Simulation summary

Formula & Space group & Case & Method & Remark & Result \\
\hline
CaCo2O6 & P-31m & +0.75% uniaxial strain along [11-20] & r²SCAN & doubtful: the cells may differ in a second way, such as a distortion that only some of them made, so their differences needn't come from the stated change & mean nearest-neighbour distance 1.875 Å; shortest Co–neighbor distance in the first coordination shell 1.814 Å; largest Co–ligand distance in the first coordination shell 1.827 Å \\
CaCd$_{2}$In & Fm$\bar{3}$m & at the lattice parameters of CaAg$_{2}$In & r²SCAN & - & mean nearest-neighbour distance 3.035 Å; mean bond length between the Cd site and its 8 nearest neighbours 3.035 Å \\